Computed values

Compound, Space group, System, Theory, Remark, log10 of the vacancy concentration per host atom required to trap 50% of the B at 100 °C, log10 of the vacancy concentration per host atom required to trap 50% of the B at 400 °C, log10 of the vacancy concentration per host atom required to trap 50% of the B at 800 °C
titanium silicide (TiSi), "Pnma, no. 62", B bound to the Ti vacancy, PBEsol on rescaled r²SCAN geometries, not checked against measurements, -19.3, -10.9, -7.0
RuAl intermetallic, "Pm-3m, no. 221", B bound to the Ru vacancy, RPBE on rescaled r²SCAN geometries, not checked against measurements, -10.9, -6.9, -5.1
Al, "Fm-3m, no. 225", B–vacancy complex, r2SCAN, not checked against measurements, -3.6, -2.5, -1.9
W, "Im-3m, no. 229", B–vacancy complex, RPBE on rescaled r²SCAN geometries, not checked against measurements, -36.9, -20.9, -13.6
titanium aluminum carbide (Ti2AlC), "P6_3/mmc, no. 194", B bound to the Ti vacancy, PBEsol on rescaled r²SCAN geometries, "not checked against measurements; the lone vacancy reconstructs, with one Al atom moved from its own site to a site of Ti", -12.0, -6.4, -3.8
CoAl intermetallic, "Pm-3m, no. 221", B bound to the Al vacancy, r2SCAN, "not checked against measurements; run without spin, though r2SCAN would give the crystal moments", -62.0, -34.9, -22.5